Calculated properties

LAK on r2SCAN geometries gives an O atom (bonded to 3 Ga at 1.84 to 2.00 Å) in a-InGaO (In:Ga = 1:2) (quenched sample no. 8, free of defects) (remark: such values missed their lab check; a learned potential made the glass) a ¹⁷O quadrupolar coupling constant C_Q of 5.38 MHz.
HSE06 on r2SCAN geometries predicts that an O atom (bonded to 1 Ga and 3 Zn; 3.98 Å from the defect) at interstitial H (charge +1; as a hydroxyl; nearest metals Zn at 2.4 Å, Ga at 2.4 Å, Zn at 2.6 Å, In at 2.7 Å and Ga at 3.3 Å) in amorphous In-Ga-Zn-O (In:Ga:Zn = 1:1:4) (remark: such values missed their lab check; a learned potential made the glass; includes a lasting rearrangement of the glass; the sign means little, as η is near 1) has a ¹⁷O quadrupolar coupling constant C_Q of 1.84 MHz.
LAK on r2SCAN geometries gives an O atom (bonded to 3 In at 2.05 to 2.22 Å) in amorphous In-Ga oxide (In:Ga = 1:1) (defect-free, quenched sample 6) (remark: such values missed their lab check; a learned potential made the glass) a ¹⁷O quadrupolar coupling constant C_Q of -3.54 MHz.
HSE06 on r2SCAN geometries predicts that an O atom (bonded to 1 Ga and 2 Zn; 3.58 Å from the defect) at interstitial H (charge +1; as a hydroxyl; nearest metals Ga at 2.4 Å, Zn at 2.5 Å, Ga at 2.6 Å, Ga at 3.0 Å and Ga at 3.1 Å) in a-GaZnO (Ga:Zn = 2:1) (remark: such values missed their lab check; a learned potential made the glass; the sign means little, as η is near 1) has a ¹⁷O quadrupolar coupling constant C_Q of 4.80 MHz.
LAK on r2SCAN geometries gives an O atom (bonded to 4 Zn; 2.99 Å from the defect) at an O vacancy holding one H (charge +1; as H on metal; the missing O was bonded to 2 In and 2 Zn; nearest metals Zn at 2.0 Å, In at 2.1 Å, Zn at 2.1 Å, In at 2.5 Å and Zn at 2.9 Å) in amorphous In-Zn oxide (In:Zn = 1:2) (remark: such values missed their lab check; a learned potential made the glass) a ¹⁷O quadrupolar coupling constant C_Q of 2.55 MHz.
LAK on r2SCAN geometries gives an O atom (bonded to 5 In at 2.23 to 2.56 Å) in a-InGaO (In:Ga = 3:1) (quenched sample no. 5, free of defects) (remark: such values missed their lab check; a learned potential made the glass) a ¹⁷O quadrupolar coupling constant C_Q of -1.34 MHz.
r²SCAN predicts that an O atom (bonded to 3 Ga; to 4 Ga without the defect; 3.36 Å from the defect) at an O vacancy holding two H (charge 0; as two H on metals; the missing O was bonded to 1 In and 2 Ga; nearest metals Ga at 2.0 Å, In at 2.0 Å, Ga at 2.4 Å, Ga at 3.0 Å and Ga at 3.2 Å) in amorphous In-Ga oxide (In:Ga = 1:5) (remark: such values missed their lab check; a learned potential made the glass) has a ¹⁷O quadrupolar coupling constant C_Q of 4.64 MHz and an asymmetry η_Q of the quadrupole coupling tensor of 0.84.
r2SCAN with semicore states predicts that an O atom (bonded to 2 In and 2 Zn at 1.93 to 2.28 Å) in amorphous In-Ga-Zn-O (In:Ga:Zn = 5:1:3) (quenched sample no. 5, free of defects) (remark: such values missed their lab check; a learned potential made the glass) has a ¹⁷O quadrupolar coupling constant C_Q of 4.19 MHz.